a mean-field microkinetic model on rev-vdW-DF2 (worse than guessing on published processes) predicts that thermal ALD of RhSi on Si-terminated MnP-type RhSi(011) (axes b < a < c) from Rh(acac)3, then SiH4, then H2 (doses: 10 Pa for 2 s then 100 Pa for 10 s then 100 Pa for 10 s, with 5 s purges, acac: acetylacetonate) (remark: this model missed its lab check; growth from the precursor alone may be false; the model has no sink for the precursor's carbon, so any that stays limits growth; rests on which adsorbates are assumed to crowd each other; the precursor may go on decomposing, so the real window may end far lower; the film may be impure) has a lower limit of the ALD temperature window (scanned from 50 to 400 °C) of 375 °C. a mean-field microkinetic model on r2SCAN+rVV10//rev-vdW-DF2 (worse than guessing on published processes) gives thermal ALD of ruthenium on the (0001) face of ruthenium by successive exposures to [Ru(η⁴-C(CH2)3)(CO)3], O2 and H2 (doses: 10 Pa for 2 s then 100 Pa for 10 s then 100 Pa for 10 s, with 5 s purges, tmm: trimethylenemethane) (remark: this model missed its lab check; the model has no sink for the precursor's carbon, so any that stays limits growth) a lower limit of the ALD temperature window (scanned from 50 to 400 °C) of 150 °C. a mean-field microkinetic model on RPBE//rev-vdW-DF2 (worse than guessing on published processes) gives Mo(110) surface under thermal ALD of Mo with MoCl5, CH3CH2I and H2 supplied in turn (doses: 10 Pa for 2 s then 100 Pa for 10 s then 100 Pa for 10 s, with 5 s purges) (remark: this model missed its lab check) a lower limit of the ALD temperature window (scanned from 50 to 400 °C) of 350 °C and a highest temperature of the ALD window, scanned from 50 to 400 °C of 350 °C. a mean-field microkinetic model on optB88-vdW//rev-vdW-DF2 (worse than guessing on published processes) predicts that thermal ALD of Rh on Rh(111) from Rh(acac)3, then NH3 (doses: 10 Pa for 2 s then 100 Pa for 10 s, with 5 s purges, acac: acetylacetonate) (remark: this model missed its lab check; the model has no sink for the precursor's carbon, so any that stays limits growth) has a lower limit of the ALD temperature window (scanned from 50 to 400 °C) of 350 °C. a mean-field microkinetic model on rev-vdW-DF2 (worse than guessing on published processes) gives thermal ALD of Ir on Ir(211) from Ir(CH2CHCH2)3, then O2, then H2 (doses: 10 Pa for 2 s then 100 Pa for 10 s then 100 Pa for 10 s, with 5 s purges) (remark: this model missed its lab check; every site acts as a step edge in the model; the precursor already loosens a ligand as it lands; the model has no sink for the precursor's carbon, so any that stays limits growth; rests on which adsorbates are assumed to crowd each other; the precursor may go on decomposing, so the real window may end far lower; the film may be impure; near this end, growth that counts as self-limited may still rise with the dose) a lower limit of the ALD temperature window (scanned from 50 to 400 °C) of 300 °C. a mean-field microkinetic model on rev-vdW-DF2 (worse than guessing on published processes) gives the TiBr4/purge/Si3H8/purge sequence for thermal ALD of TiSi2 on Si-terminated C49-TiSi2(021) (cell with a < c < b) (doses: 10 Pa for 2 s then 100 Pa for 10 s, with 5 s purges) (remark: this model missed its lab check; some by-products' volatility is assumed) a lower limit of the ALD temperature window (scanned from 50 to 400 °C) of 250 °C and a highest temperature of the ALD window, scanned from 50 to 400 °C of 400 °C.